At the PBE+D3(BJ) level, a neutral S-on-Mo antisite defect in ordered W0.5Mo0.5S1.5Se0.5 in P3m1, trigonal (24-atom cell) (remark: doubtful) shows a total magnetization of the cell of 0.129 μ_B and a largest atomic spin magnetic moment of 0.019 μ_B.